Computed values

Task: estimate the DFT (PBEsol) result for a W5Mo7(100) slab (C2/m) (thickness t = 13.3 Å) (remark: doubtful).
Answer: density of states within about 0.2 eV of the Fermi level 0.667 states/eV per atom

Q: What does HSE06 hybrid DFT give for a NbW(111) slab (Fd-3m) (thickness t = 7.4 Å)?
A: The density of states within about 0.2 eV of the Fermi level is 0.848 states/eV per atom.

Task: estimate the HSE06 hybrid DFT result for RhZnSb (F-43m).
Answer: density of states within about 0.2 eV of the Fermi level 0.411 states/eV per atom and mean Fermi velocity 10.19 10⁵ m/s

Q: What does DFT (PBEsol) give for a D03 Fe3Ge(110) slab (thickness t = 6.0 Å)?
A: The density of states within about 0.2 eV of the Fermi level is 1.011 states/eV per atom, the spin polarisation near the Fermi level is -36.48 % and the largest spin moment on one atom is 2.537 μB.

Task: estimate the DFT-LDA result for the (101) surface of Au2In (I4/mcm) (9.1 Å film).
Answer: density of states within about 0.2 eV of the Fermi level 0.341 states/eV per atom

Q: What does DFT (PBEsol) give for BaZn2Al (R3m)?
A: The density of states within about 0.2 eV of the Fermi level is 0.747 states/eV per atom and the mean Fermi velocity is 3.838 10⁵ m/s.

Q: What does DFT (PBEsol) give for Ti2MoFe (P4/mmm)?
A: The density of states within about 0.2 eV of the Fermi level is 0.775 states/eV per atom, the mean Fermi velocity is 4.544 10⁵ m/s, the shear modulus (Hill average) is 67.86 GPa, the Young's modulus (Hill average) is 182.5 GPa, the elastic constant C11 is 305.2 GPa and the elastic constant C12 is 154.5 GPa.

Q: What does HSE06 hybrid DFT give for the (010) surface of Mg3PdAu (Cmcm) (7.9 Å film) (remark: doubtful)?
A: The density of states within about 0.2 eV of the Fermi level is 0.310 states/eV per atom.

Task: estimate the HSEsol result for the (010) surface of Ca3Ga2Ge2 (Immm) (11.1 Å film).
Answer: density of states within about 0.2 eV of the Fermi level 0.310 states/eV per atom

Q: What does DFT (PBEsol) give for the (010) surface of Ta3Nb2VC6 (C2/m) (14.0 Å film)?
A: The density of states within about 0.2 eV of the Fermi level is 0.484 states/eV per atom.

Q: What does r2SCAN meta-GGA give for a Ti2W(010) slab (P2_1/m) (thickness t = 8.9 Å)?
A: The density of states within about 0.2 eV of the Fermi level is 1.175 states/eV per atom.

Task: estimate the DFT (PBEsol) result for the (100) surface of Pd3Cu7 (C2/m) (12.9 Å film).
Answer: density of states within about 0.2 eV of the Fermi level 0.314 states/eV per atom

Q: What does HSE06 hybrid DFT give for a CuGaGe(110) slab (F-43m) (thickness t = 10.2 Å)?
A: The density of states within about 0.2 eV of the Fermi level is 0.340 states/eV per atom.

Q: What does r2SCAN+SOC give for a HfZrAuAg(110) slab (P4mm) (thickness t = 7.3 Å)?
A: The density of states within about 0.2 eV of the Fermi level is 0.772 states/eV per atom.

Task: estimate the HSE06 hybrid DFT result for Rh3CoGa4 (P4/mmm).
Answer: density of states within about 0.2 eV of the Fermi level 0.173 states/eV per atom, spin polarisation near the Fermi level 35.43 % and largest spin moment on one atom 1.457 μB

Q: What does HSE06+D3(BJ) give for a sheet of HfVS2Se2 (Cm) (2 layers)?
A: The density of states within about 0.2 eV of the Fermi level is 0.144 states/eV per atom, the spin polarisation near the Fermi level is 41.36 % and the largest spin moment on one atom is 1.457 μB.

Q: What does DFT (PBEsol) give for a Ba8Mg(110) slab (I4/mmm) (thickness t = 10.1 Å)?
A: The density of states within about 0.2 eV of the Fermi level is 2.005 states/eV per atom.

Q: What does r2SCAN meta-GGA give for the (110) surface of Y2PdAg (P4/mmm) (19.8 Å film) (remark: doubtful)?
A: The density of states within about 0.2 eV of the Fermi level is 0.671 states/eV per atom.

Q: What does HSE06 hybrid DFT give for an InGa2Sn(101) slab (P4/nmm) (thickness t = 8.2 Å)?
A: The density of states within about 0.2 eV of the Fermi level is 0.433 states/eV per atom.

Q: What does HSE06 hybrid DFT give for MnRhTe (F-43m)?
A: The density of states within about 0.2 eV of the Fermi level is 0.327 states/eV per atom, the spin polarisation near the Fermi level is 51.24 % and the largest spin moment on one atom is 4.316 μB.

Q: What does DFT-LDA give for a Nb4AgSnC2(11-20) slab (P-6m2) (thickness t = 6.3 Å)?
A: The density of states within about 0.2 eV of the Fermi level is 0.677 states/eV per atom.

Q: What does SOGGA give for a Sr2Ga3(001) slab (Cmcm) (thickness t = 10.8 Å)?
A: The density of states within about 0.2 eV of the Fermi level is 0.671 states/eV per atom.

Q: What does DFT (PBEsol) give for NbWB (Cmcm)?
A: The density of states within about 0.2 eV of the Fermi level is 0.323 states/eV per atom, the shear modulus (Hill average) is 180.9 GPa, the Young's modulus (Hill average) is 451.0 GPa, the Poisson's ratio (Hill average) is 0.246, the longitudinal speed of sound in a polycrystal is 6.552 km/s and the transverse speed of sound in a polycrystal is 3.801 km/s.

Q: What does DFT (PBEsol) give for a La4Ag2O(001) slab (I4/mmm) (thickness t = 15.1 Å)?
A: The density of states within about 0.2 eV of the Fermi level is 0.953 states/eV per atom.

Task: estimate the DFT (PBEsol) result for a La4As2TeS(110) slab (Imma) (thickness t = 12.2 Å).
Answer: density of states within about 0.2 eV of the Fermi level 0.366 states/eV per atom

Q: What does r2SCAN+rVV10 give for a Rh3NiGa2(11-20) slab (P-3m1) (thickness t = 4.2 Å) (remark: doubtful)?
A: The density of states within about 0.2 eV of the Fermi level is 0.682 states/eV per atom.

Q: What does r2SCAN meta-GGA give for a TiPSe(001) slab (Immm) (thickness t = 12.0 Å)?
A: The density of states within about 0.2 eV of the Fermi level is 0.403 states/eV per atom.

Task: estimate the HSE06 hybrid DFT result for a Mg2Sc2Ir4B(101) slab (I4/mmm) (thickness t = 4.7 Å).
Answer: density of states within about 0.2 eV of the Fermi level 0.369 states/eV per atom

Task: estimate the DFT-LDA result for a CrB-type MnB(001) slab (thickness t = 8.8 Å).
Answer: density of states within about 0.2 eV of the Fermi level 0.408 states/eV per atom, spin polarisation near the Fermi level -1.03 % and largest spin moment on one atom 3.106 μB

Q: What does optB88-vdW give for RuRh3 (Pm-3m)?
A: The density of states within about 0.2 eV of the Fermi level is 1.164 states/eV per atom and the mean Fermi velocity is 5.177 10⁵ m/s.

Q: What does r2SCAN meta-GGA give for the (010) surface of CrPt5 (Cmmm) (11.7 Å film)?
A: The density of states within about 0.2 eV of the Fermi level is 1.204 states/eV per atom, the spin polarisation near the Fermi level is 40.48 % and the largest spin moment on one atom is 3.041 μB.

Q: What does v2-sregTM give for a MgHf4N5(110) slab (I4/m) (thickness t = 10.0 Å)?
A: The density of states within about 0.2 eV of the Fermi level is 0.374 states/eV per atom.